DFT results

With EAM (force field), we obtain for PtPd2 (Cmcm) a volume of 14.7 Å³ per atom.
Calculations on KNa2SbO4 (I-42m) with SevenNet-0+D3(BJ) (machine-learned potential) yield a volume of 16.4 Å³ per atom.
Calculations on GaInCu₂Se₂S₂ (Fmm2, no. 42) (uniaxial strain ∥ [010]: -1.5%) with PBEsol yield a volume of 20.9 Å³ per atom.
With SevenNet-0 (machine-learned potential), we obtain for Pd₄Ca₂SiGeAs₂ (Amm2, no. 38) a volume of 18.9 Å³ per atom.
Calculations on AgLiRuSc₃ (I4/mmm, no. 139) with PET-OMat-S (machine-learned potential) yield a volume of 19.1 Å³ per atom.
Calculations on CoTeI (Pmmn, no. 59) (uniaxial strain ∥ [100]: +1.6%) with LDA yield a volume of 25.2 Å³ per atom.
Calculations on InAl4Sb4P (Cm) with r2SCAN yield a volume of 28.4 Å³ per atom.
With r2SCAN, we obtain for stannite ZnCu₂GeTe₄ a volume of 27.2 Å³ per atom.
With MS-PBEl, we obtain for AlGa₂N₃ (P3m1, no. 156) (at 20 GPa) a volume of 10.3 Å³ per atom.
With PBEsol, we obtain for ScGaAl2N4 (P-42m) (+1.5% biaxial strain in the (001) plane) a volume of 11.7 Å³ per atom.
Calculations on Ga₂TiHfSb₂ (Imma, no. 74) with HSE06 yield a volume of 20.3 Å³ per atom.
Calculations on ordered In₀.₅Al₀.₅N (R-3m, no. 166) (at 2.5 GPa) with PBEsol yield a volume of 10.3 Å³ per atom.